Computed values

crystal; space group; system; functional; remark; result
Ag3Se4Cl; R3m; (0001)-oriented surface; r²SCAN; may be polar; surface energy per unit area 0.18 J/m2
SnSi7; P-43m; wavelength: 580, thickness: 600, diameter: 10, bias: 0.5, gap: HSE06, bands: semilocal, shift: 0.28; a photodiode's simulation (drift-diffusion from r²SCAN+rVV10 and HSE06, with an input set by hand); with an input set by hand; "bandwidth (BW) as a photodiode 74.31 GHz; quantum efficiency under 580 nm illumination 52 %; bandwidth-efficiency product (BEP) 38.36 GHz; saturation photocurrent per unit area 13641.5 A/cm²"
SbAsSe3; P21/c; -; r²SCAN+rVV10; -; "density ρ 5.22 g/cm^3; energy relative to competing phases 18 meV atom⁻¹; cohesive energy (E_coh) 2.99 eV/atom"
KNa2; P-3m1; -; r²SCAN; -; bulk resistivity at room temperature 11.1 uOhm cm